DFT results

Compound	Space group	Theory	ΔE (vs. I4/mcm phase) [meV/atom]
cubic SrHfO3	Pm-3m	DFT (PBEsol)	32.33